formula  space group  case  method  remark  result
a rearranged form of fluorinated monoclinic ZrO2(-111), with F, after adsorbing 0.8 HF per nm²  -  1.33 nm² cell  r2SCAN+rVV10  a rebuilt layer, which a real surface needn't reach  number of broken back bonds in the cell 2
aqueous half-reaction [Co(NH3)4(H2O)2]³⁺ + e⁻ ⇌ [Co(NH3)4(H2O)2]²⁺  -  -  r2SCAN-D4/SMD//B3LYP-D4 with 12 explicit outer waters  the method's mean absolute error on like measurements is 0.30 V  standard reduction potential vs SHE 0.10 V
amorphous InGaZnO4 (cooled at 270 K/ps)  -  In atom (neighbours O at 2.12, 2.14, 2.16, 2.17 and 2.17 Å; nearest metal In at 3.02 Å), defect-free, quenched sample 2  LAK ΔSCF on r2SCAN geometries  not checked against measurements; a learned potential made the glass  core-level In 3d binding-energy shift (relative to its element's mean in the defect-free film) 0.24 eV
the Σ35 (513)[11-2] symmetric tilt grain boundary in CsCl-type NiAl  -  -  RPBE  not checked against measurements; the cut leaves faces that lie above the crystal's plain ones  work of separation 2.62 J/m²
CaSi2  R-3m  off-center N on Si's site, the 6c Si site whose nearest neighbor is Si at 2.43 Å  PBEsol + defect scattering theory  not checked against measurements; a host atom left its site as it relaxed  residual resistivity in the dilute limit (averaged over directions) 25.3 μΩ cm per at.%
lithium interstitial in amorphous In₂O₃  -  charge +1, mean over cells  HSE06 on r2SCAN geometries  not checked against measurements; a learned potential made the glass  barrier to migrate 10 Å from its lowest site 1.40 eV
a-SiO₂ terminated by OH at an areal density of 4.1 nm⁻²  -  gain peak (mostly the antisymmetric C-H stretch of CH3 bonded to O; the higher in wavenumber of 2 such) in the infrared difference spectrum (after less before, reacting groups only, field normal to the surface, 20 cm-1 line width) of the step O-H* + SiPh(OMe)3 → O-SiPh(OMe)2* + MeOH, 1.5 nm² cell  r2SCAN+rVV10  such values missed their lab check in r2SCAN+rVV10; one small patch, and a learned potential made the glass; the product may have lower forms  harmonic wavenumber 3108 cm-1
Mo(110) with its terrace covered by 0.9 F per nm²  -  etch step *MoF3 + *F → MoF4(g) (the Mo is an adatom, and takes F from the terrace), 1.12 nm² cell  transition-state theory on RPBE//r2SCAN+rVV10  not checked against measurements; a structure isn't fully relaxed; the path was followed in a higher electronic state; the products lie above the transition state  log10 of the rate constant of crossing the barrier in s⁻¹ (25 °C) 7.1; log10 of the rate constant of crossing the barrier in s⁻¹ (250 °C) 9.5; log10 of the rate constant of crossing the barrier in s⁻¹ (600 °C) 10.8
single Bi atom on defective monolayer h-BN (free-standing, single N vacancy)  -  where it lands from below  r2SCAN+rVV10  -  Bader charge of Bi 0.08 e; Hirshfeld moment of Bi 0.00 μB; net spin moment 0 μB; shortest Bi-B distance 2.31 Å
Zn-doped polar orthorhombic ZrO₂ (Pca2₁) with Zn on 3.12% of cation sites and charge-compensating vacancies on 1.56% of O sites  -  (111) film at 0% biaxial strain, one quasi-random Zr31ZnO63 cell  r2SCAN+rVV10  -  mean Born effective charge of Zn 2.42 e; mean Born effective charge of Zr 5.35 e; mean Born effective charge of O -2.67 e
antipolar orthorhombic (Pbca) HfO2 with Y on 3.12% of the cation sites, Gd on 3.12% of the cation sites and compensating vacancies on 1.56% of the O sites  -  stress-free, one quasi-random Hf30YGdO63 cell  r2SCAN+rVV10  -  volume per cation site 33.29 Å³
HfO₂ (amorphous, 6.7 surface OH per nm²)  -  surface Hf atom (bonded to 6 O, and to S of the adsorbate; 3.3 Å below the adsorbate-free surface's top heavy atom) beside intact adsorbed BuSH, coverage 0.84 per nm²  r2SCAN+rVV10  one small patch, and a learned potential made the glass  shortest bond length Hf-O 1.99 Å; longest bond length Hf-O 2.26 Å; bond length Hf-S (to the adsorbate) 2.99 Å